Within PBEsol, vanadium-site manganese in B2 VRu (1 in 16) is found to have a DOS near E<sub>F</sub> (about ±0.4 eV) of 1.362 states/eV per atom, a DOS spin polarization near E<sub>F</sub> of -1.35 %, a total magnetic moment per cell of 4.186 Bohr magnetons and a largest atomic spin magnetic moment of 3.327 Bohr magnetons.

Within r2SCAN+SOC, a neutral tantalum monovacancy (site 2 of 5) in Ta<sub>11</sub>Nb (space group C2/m) (36-atom cell) is found to have a DOS near E<sub>F</sub> (about ±0.4 eV) of 1.252 states/eV per atom.

A neutral magnesium monovacancy (site 2 of 2) in Mg<sub>2</sub>Cd<sub>3</sub>HgTe<sub>6</sub> (space group P3m1) (36-atom cell, from the pure elements) was studied in BEEF-vdW, where its defect formation enthalpy ΔH<sub>f</sub> equals 3.55 eV.

Within r²SCAN, a neutral titanium monovacancy (4-fold site) in Ti<sub>4</sub>ZnN<sub>2</sub> (space group Cmcm) (42-atom cell) is found to have an average nearest-neighbor outward relaxation at the defect site of 0.139 Å and a max. displacement of host atoms of 0.140 Å.

BeZnSn<sub>2</sub>As<sub>4</sub> (space group I-42m) was studied in r²SCAN, where its direction-averaged hole mass m<sub>h</sub> (harmonic mean) equals 0.114 m_0.

Within LDA, manganese-site copper in CsCl-type MnPd (1 in 16) (remark: doubtful: it includes the strain energy of another functional's geometry) is found to have a ΔE<sub>sub</sub> of -0.80 eV.

Within MVS, the (11-20) surface plane of CaYTeSe (space group R3m) (4.2 Å film) is found to have a computed band-gap energy of 0.00 eV.

Ir substituting for Mg (4-fold site) in Mg2SiO4 (space group Cmc21) (1 in 12) was studied in LDA, where its total magnetic moment per cell equals 1 Bohr magnetons and its largest atomic spin magnetic moment equals 0.702 Bohr magnetons.

La<sub>2</sub>Pd<sub>4</sub>InSi<sub>3</sub> (space group P-4m2) was studied in r²SCAN, where its unit-cell parameter a equals 4.323 Å and its cell parameter along the c axis equals 10.36 Å.

Cd<sub>2</sub>GaNO<sub>2</sub> (space group Cmc2<sub>1</sub>) was studied in SevenNet-l3i5 (machine-learned potential), where its atomic volume equals 15.0 Å^3/atom.

A neutral copper monovacancy (site 1 of 3) in PtCu<sub>6</sub> (space group R-3m) (28-atom cell, Cu-rich) was studied in PBEsol, where its defect formation enthalpy ΔH<sub>f</sub> equals 1.10 eV.

Within LDA, the (010) surface of VWMo2Si8 (space group Cmm2) (11.7 Å film) (remark: doubtful: it includes the strain energy of another functional's geometry) is found to have a surface energy per unit area of 2.63 J/m2.

Within WC, a lanthanum-for-strontium substitution in trigonal RhSrNaF6 (space group P312, trigonal) (x_La = 16.7%) is found to have a total magnetic moment per cell of 1 Bohr magnetons and a largest atomic spin magnetic moment of 0.124 Bohr magnetons.

The (110) surface of TiGeO4 (space group C2/m) (3.5 Å film) was studied in PBEsol, where its surface energy per unit area equals 0.54 J/m2.

Within PBEsol, the (11-20) surface plane of ZrPtGe (space group P6<sub>3</sub>mc) (6.4 Å film) is found to have a surface energy per unit area of 2.11 J/m2.

The (110) surface plane of RhPtGe (space group F-43m) (8.1 Å film) was studied in HSE06, where its computed band-gap energy equals 0.00 eV.